Calculated properties

Calculations on AlCuNi2 (I-4m2) with SevenNet-l3i5 (machine-learned potential) yield a volume of 11.5 Å³ per atom.

With r2SCAN+rVV10, we obtain for Li incorporated on the Pd sublattice in PdSe2 (Pa-3) (1 in 8) a substitution energy of -1.42 eV.

Calculations on Cd incorporated on the Cu sublattice (next to 2 Co, 6 Cu and 6 Ti) in CoCu3Ti4 (P4mm) (1 in 12) with PET-OMAD-S (machine-learned potential) yield a substitution energy of 0.66 eV.

Calculations on Ge substituting for Ga in Mg9InGa2 (P4/mmm) (1 in 8) with DFT-LDA yield a density of states within about 0.4 eV of the Fermi level of 0.366 states/eV per atom.

With HISS, we obtain for a GaIr2Zn(110) slab (P4/mmm) (12.7 Å film) (remark: doubtful) a density of states within about 0.2 eV of the Fermi level of 0.283 states/eV per atom.

With DFT-LDA, we obtain for TaRu2Fe (Fm-3m) a density of states within about 0.2 eV of the Fermi level of 0.711 states/eV per atom, a mean Fermi velocity of 3.143 10⁵ m/s, a spin polarisation near the Fermi level of -16.67 % and a largest spin moment on one atom of 3.066 μB.

With MACE-MPA-0 (machine-learned potential), we obtain for MoPt3 (P63/mmc) an elastic constant C44 of 88.88 GPa, a Poisson's ratio (Hill average) of 0.322, a longitudinal speed of sound in a polycrystal of 4.723 km/s, a transverse speed of sound in a polycrystal of 2.419 km/s and an elastic Debye temperature of 325.4 K.

With r2SCAN+SOC, we obtain for the (010) surface of α-OsP4 (P21/c) (4.7 Å film) a calculated band gap of 0.30 eV. Measurements on bulk OsP4 (r, CdP4 type, P21/c) find a band gap of 0.4 eV (powder, 300 to 500 K, thermal gap, twice the resistivity activation energy, resistivity vs temperature).